Within r²SCAN, a self-localized hole in cubic La2O3 is found to have a polaron stabilization energy of 0.38 eV, a trap level above the valence band edge of 1.32 eV, a lattice distortion energy of 0.94 eV and a hopping energy barrier E_hop of 0.09 eV. Within r²SCAN, a self-localized hole in monoclinic Sr2ScSbO6 is found to have a polaron stabilization energy of 0.47 eV, a trap level above the valence band edge of 1.43 eV and a lattice distortion energy of 0.96 eV. A self-localized hole in Sr3TeS2 (No. 71) was studied in r2SCAN+rVV10 (remark: no self-trapped carrier was found), where its polaron stabilization energy equals 0.00 eV. A self-localized hole in Ba3S4I2 (No. 15) was studied in r2SCAN+rVV10, where its polaron stabilization energy equals 0.36 eV, its trap level above the valence band edge equals 0.92 eV and its lattice distortion energy equals 0.56 eV.